Calculated properties

MoTa2VO8 (space group Cm, no. 8) / DFT (PBE) (remark: doubtful: the cell and its end members may not have kept one structure) / mixing energy relative to MoV3O8 and MoTa3O8 in the Cm structure -37.78 meV/atom